DFT results

The (100) facet of orthorhombic CoGePtSi (space group Pmn2₁, #31) (3.5 Å slab) was studied in PW91 (remark: doubtful: it includes the strain energy of another functional's geometry), where its surface energy per unit area equals 1.35 J/m².